DFT results

rev-vdW-DF2 predicts that Np4O4IBr3 [I4mm] has a maximum atom-resolved spin moment of 3.909 Bohr magnetons.
r2SCAN+D3(BJ) predicts that Ag2CdSiS2Se2 [C2] has an average electron effective mass of 0.17 m_e.
DFT-PBEsol gives InAlPAs [Pmm2] a formation energy per atom of -0.3 eV atom⁻¹.
HSEsol predicts that SiGe3 [P-4m2] has a calculated E_gap of 0.9 eV.
DFT-PBEsol gives Ca4Ir2PdPtN4 [Fmmm] a mean atomic volume of 16 Å3/atom.
SCAN+rVV10 gives Ta5Ru [Cmmm] a density of states N(E) averaged over approximately EF ± 0.2 eV of 0.775 states/eV per atom.
PET-OMat-S (machine-learned potential) predicts that WTa5Al2 [P-4m2] has a bulk modulus B0 of 189 GPa.
hybrid DFT (HSE06) predicts that C14H24N2NiO15P4 [C2/c] (under 1.5 GPa pressure) has a maximum atom-resolved spin moment of 1.713 Bohr magnetons.